Calculated properties

formula	space group	case	experimental value	functional	result
Ta2CAs	P63/mmc	-	-	DFT-r2SCAN	compression modulus 232 GPa
ZnGa2SnN4	P-42m, no. 111	-	-	DFT-r2SCAN	formation energy per atom -0.35 eV per atom
AgIn2	Cmce	no spin	-	DFT-r2SCAN	volumetric mass density 8.04 g/cm3; cohesive energy per atom 2.61 eV per atom; Fermi-level density of states 0.341 per eV per atom
RbMnZrF7	Cmcm	(110) surface	-	r²SCAN+U+rVV10	γ_surf 0.54 J/m2
InSbSe	P3m1, no. 156	-	-	r²SCAN+rVV10	formation energy per atom -0.41 eV per atom
ZnPdO3	P-31c, no. 163	-	-	DFT-HSE06	theoretical bandgap 2.51 eV
Ni4Be8Si	I4/m, no. 87	-	-	r²SCAN, harmonic	minimum optical phonon frequency at q = 0 (r2SCAN, imaginary given as negative) 187 1/cm; r2SCAN maximum zone-center phonon frequency without the nonanalytic correction 601 1/cm; lowest cell-doubling phonon frequency (r2SCAN, negative if imaginary) 41 1/cm; wavenumber of the largest imaginary mode at the r²SCAN level (written as negative, 0 if absent) 0 1/cm; highest frequency in the r²SCAN phonon dispersion 632 1/cm; phonon DOS centroid (r2SCAN) 383 1/cm
LaFe6Pt2TlSb24	R-3, no. 148	-	-	DFT-r2SCAN	formation energy per atom -0.17 eV per atom
SrB2O4	Pbcn, no. 60	-	-	DFT-r2SCAN	volumetric mass density 3.35 g/cm3; energy above the convex hull of competing phases -12 meV atom⁻¹; cohesive energy per atom 6.54 eV per atom
ZnAl2SnSb4	I-42m, no. 121	(2 1 1) surface plane	-	DFT-r2SCAN	γ_surf 0.63 J/m2
ScAl2N3	Pmn2_1, no. 31	-	-	DFT-r2SCAN	magnetization M 0.00 Bohr magnetons per atom
NiS2	P-3m1, no. 164	-	NiS2 (Pa-3): formation enthalpy = -34 kcal/mol (298 K)	r²SCAN+rVV10	formation energy per atom -0.35 eV per atom